Simulation summary

Compound  Space group  System  Theory  Remark  Result
NaY$_{2}$ScS$_{4}$  C2/m  -1.5% uniaxial strain along [010]  PET-MAD-S 1.6 (machine-learned potential)  -  volume per atom 20.4 Å³/atom
Ti3TaO8  P2/m  -  MACE-MPA-0 (machine-learned potential)  -  lowest Γ-point phonon frequency excluding acoustic modes (imaginary reported as negative) 60.29 cm^-1
Mo$_{2}$S$_{3}$Te  Imm2  -  SevenNet-0+D3(BJ) (machine-learned potential)  without LO-TO splitting  ω$_{max}$(Γ) 461 cm^-1
CuAlSSe  Pmm2  -  PET-MAD-S 1.6 (machine-learned potential)  -  Voigt–Reuss–Hill shear modulus 31.61 GPa; polycrystalline Young's modulus (Hill) 83.30 GPa; Hill-averaged Poisson ratio 0.318; aggregate compressional wave velocity V$_{P}$ 5.299 km s⁻¹; polycrystalline shear wave velocity 2.739 km s⁻¹; θ$_{D}$^el 337.1 K
Pb$_{4}$AsTe$_{2}$Br  P1  P1 order  DFT (PBE)  -  energy per atom referenced to the C2/m atomic arrangement -0.962 meV atom⁻¹
CoAu$_{2}$Ag  C2/m  -0.8% uniaxial strain along [100]  DFT (PBEsol)  -  cell parameter a 9.054 Å; unit cell dimension b 2.770 Å; unit-cell edge length c 5.011 Å; ρ 15.06 g/cc; mean NN distance 2.695 Å; d$_{min}$(Co–first shell) 2.680 Å
nickel monosilicide  Pnma  on the lattice of PtSi  DFT (PBE)  -  electronic DOS in a window of about ±0.4 eV centered on the Fermi energy 0.388 states/eV per atom
CaCuV$_{4}$O$_{12}$  P$\bar{1}$  +1.5% biaxial strain in the (001) plane, other dimensions held  PET-OMat-S (machine-learned potential)  -  strain energy 1.777 meV atom⁻¹; mean biaxial stress (tension positive) 1.253 GPa